| formula | case | theory | remark | ΔE_sol (host + bixbyite Gd₂O₃ → doped host + monoclinic HfO₂) [eV per Gd] |
|---|---|---|---|---|
| M-phase (P21/c) Hf₀.₅Zr₀.₅O₂ (1̄11) film with 6 layers of metal ions and vacuum on both sides | Hf and Zr in alternate planes, with 2 H2O taken up on each face, doped with 2 Gd for Hf and 1 O vacancy per 44 Å² cell, dopants in the second cation layer at the face with the higher vacuum level before doping | r²SCAN+rVV10 | not checked against measurements | 0.476 |